DFT results

Ag6BiAsO8 (R3, no. 146) | r2SCAN meta-GGA | theoretical density 7.672 g/cm^3 | ⟨dNN⟩ 2.020 Å | a 8.225 Å | lattice constant c 11.74 Å | average distance from Bi to its 4 nearest neighbors 2.237 Å